Calculated properties

compound & symmetry & case & theory & ionization energy [eV] \\
\hline
monoclinic GaAl$_{2}$N$_{3}$ (100) surface & C2/m, no. 12 & 12.3 Å film & r2SCAN & 4.79 \\
orthorhombic CdZnSSe (110) surface & Pmn2$_{1}$, no. 31 & 14.0 Å film & PBEsol & 5.81 \\